Computed values

- Bi₂SbS₄ (Imma, #74), uniaxial [100] strain of +1%: LDA electronic DOS in a window of about ±0.4 eV centered on the Fermi energy 0.344 states/eV per atom